Calculated properties

gas-phase dissociation Ru(Me-amd)(CO)2⁺ → Ru(CO)2⁺ + Me-amd, Me-amd: N,N'-dimethylacetamidinato
functional: ωB97M-V//ωB97X-D3(BJ)
remark: not checked against measurements; a ground state's spin is unsure
fragmentation energy at 0 K: 4.19 eV

the gas-phase dissociation tmeda⁺ → (CH3)2NCH2CH2N(CH2)CH3⁺ + H, parent molecule: tetramethylethylenediamine
functional: ωB97M-V//ωB97X-D3(BJ)
remark: not checked against measurements
fragmentation energy at 0 K: 1.79 eV

the gas-phase dissociation ReH2⁺ → ReH⁺ + H
functional: ωB97M-V//ωB97X-D3(BJ)
remark: not checked against measurements
fragmentation energy at 0 K: 2.52 eV

the gas-phase dissociation Ir(C5Me5)(C2H4)2⁻ → Ir(C2H4)2 + C5Me5⁻
functional: ωB97M-V//ωB97X-D3(BJ)
remark: not checked against measurements; more diffuse functions might bind the anion more; the ion is at best metastable; a dipole-bound anion wouldn't show in this basis
fragmentation energy at 0 K: 1.82 eV

S + F⁺ dissociation channel of gas-phase SF⁺
functional: ωB97M-V//ωB97X-D3(BJ)
remark: not checked against measurements
fragmentation energy at 0 K: 11.03 eV

CrOCl$_4$⁺(g) dissociating from its rearranged geometry to CrOCl$_3$⁺(g) and Cl(g)
functional: ωB97M-V//ωB97X-D3(BJ)
remark: not checked against measurements; the double hybrid and the other functionals disagree
fragmentation energy at 0 K: 1.48 eV

gas-phase fragmentation of the SnCl(OH)⁻ anion to SnCl⁻ and neutral OH
functional: ωB97M-V//ωB97X-D3(BJ)
remark: not checked against measurements
fragmentation energy at 0 K: 3.73 eV

H⁻ formation from gas-phase RuHF⁻ by neutral loss of RuF
functional: ωB97M-V//ωB97X-D3(BJ)
remark: not checked against measurements; unsure, as CCSD(T) disagrees
fragmentation energy at 0 K: 3.75 eV